DLPNO-CCSD(T)/CBS//B3LYP-D4 plus ωB97M-V/SMD solvation with no outer waters and a literature proton hydration energy predicts that the aqueous equilibrium [In(C2HO4)(H2O)5]²⁺ ⇌ [In(C2O4)(H2O)4]⁺ + H2O + H⁺ (ligand, in any protonation state: oxalate) (remark: the same calculation in ωB97M-V/SMD missed its lab check; the method's mean absolute error on like measurements is 4.4 log units) has a pKa at 25 °C of -6.2.
LC-ωPBE-D3(BJ)/SMD//B3LYP-D4 with no outer waters and a literature proton hydration energy gives the aqueous equilibrium [Fe(C2H4NO2)(H2O)4]⁺ ⇌ [Fe(C2H4NO2)(OH)(H2O)3] + H⁺ (ligand, in any protonation state: glycinate) (remark: the same calculation in ωB97M-V/SMD missed its lab check; the method's mean absolute error on like measurements is 4.1 log units) a pKa at 25 °C of 11.9.
PBE0-D3(BJ)/SMD//B3LYP-D4 with 12 explicit outer waters gives the aqueous-phase deprotonation [Zn(C3H4N2)2(H2O)4]²⁺ → [Zn(C3H4N2)2(OH)(H2O)2]⁺ + H⁺ + H2O (ligand, in any protonation state: pyrazole) (remark: the same calculation in ωB97M-V/SMD missed its lab check; the method's mean absolute error on like measurements is 2.2 log units) a pKa at 25 °C of 4.5.
ωB97M-V/C-PCM//B3LYP-D4 with no outer waters and a literature proton hydration energy gives the ionization equilibrium [Ru(C2H3O2)(H2O)5]⁺ ⇌ H⁺ + [Ru(C2H3O2)(OH)(H2O)4] in aqueous media (ligand, in any protonation state: acetate) (remark: the same calculation in ωB97M-V/SMD missed its lab check) a pKa at 25 °C of 11.4.